With HSE06, we obtain for Si substituting for Ga (next to 1 Au and 2 Ga) in Sc3Au2Ga4 (C2/m) (1 in 16) an average DOS within approximately ±0.4 eV of the Fermi level of 0.346 states/eV per atom. With vdW-DF2, we obtain for a neutral Ag-on-Cu antisite (site 1 of 2) in AgCu2I4 (I-4) (35-atom cell) an average DOS within approximately ±0.4 eV of the Fermi level of 0.742 states/eV per atom.